Ti2ZrN3 (110) surface (space group I4/mmm, #139), 4.4-Å-thick slab / GGA-PBEsol / mean NN distance: 2.089 angstrom / separation of the film's two opposite outermost atomic planes: 2.217 angstrom / shortest interatomic distance: 2.052 angstrom
PdNiCo6Si8 (space group R3, #146) / PET-OMat-S (machine-learned potential) / bulk modulus B: 209 GPa
Ti (space group Fm-3m), (110) surface, 8.6 Å film / GGA-PBEsol / electron work function: 3.36 eV [measured: Ti (P63/mmc): work function 4.33 eV (clean surface in vacuum)]
elemental potassium (K), (001) thin film, thickness ≈ 8 Å, Cs substituted for the outermost K / GGA-PBE (remark: doubtful) / density of states within about 0.2 eV of the Fermi energy: 1.159 states/eV per atom
Sn4Ge8Se3STe8 (space group P3m1, #156) / RPBE / hole effective mass (harmonic mean over directions): 0.135 m_0
In3Al2P2As3 (space group Cm), (010) surface, 8.3 Å film / r²SCAN / E_surf: 0.72 J/m2
SnZrS4 (110) surface (space group Imma, #74), 10.2-Å-thick slab / GGA-PBE / electron affinity χ: 4.94 eV
GaRu3 (space group P6_3/mmc, #194), neutral Ga on the Ru site, 24-atom host supercell, Ga-rich regime / PET-MAD-S 1.6 (machine-learned potential) / E_form: -0.50 eV
SnSiO4 (space group Cmmm), (010) surface, 12.9 Å film / LDA / computed VBM–CBM gap: 1.48 eV
1T-hafnium(IV) sulfide (space group P-3m1, #164), Zr atom occupying a Hf lattice site, site fraction 1/9 / PBE+D3(BJ)-ATM / ΔE_sub: 0.05 eV
Al3PSb2 (space group Cm, #8), Sn atom occupying a P lattice site, site fraction 1/5 / revPBE+D3(BJ) (remark: doubtful) / ΔE_sub: 2.10 eV
W3MoSe6Te2 (space group Pm) / r2SCAN+D3(BJ) / average electron effective mass: 0.65 m_0